DFT results

Calculations on a neutral H interstitial in cubic Laves phase LuAl2 [Fd-3m] (24-atom cell) with r2SCAN yield a largest shift of a host atom of 0.073 Å.